| compound | case | functional | remark | result |
|---|---|---|---|---|
| ZrO₂ in the tetragonal P42/nmc structure with La replacing 3.12% of the cations and Cl replacing 1.56% of the anions | stress-free, one quasi-random Zr31LaO63Cl cell | r²SCAN+rVV10 | the tetragonal cell is distorted, and is tetragonal only on average | average Born effective charge of La 4.25 e; average Born effective charge of Zr 5.41 e; average Born effective charge of O -2.71 e; average Born effective charge of Cl -1.26 e |
| La,F-codoped polar orthorhombic ZrO₂ (Pca2₁) with La on 12.5% of cation sites and F on 6.25% of anion sites | stress-free, one quasi-random Zr28La4O60F4 cell | r²SCAN+rVV10 | - | average Born effective charge of La 4.30 e; average Born effective charge of Zr 5.31 e; average Born effective charge of O -2.66 e; average Born effective charge of F -1.56 e |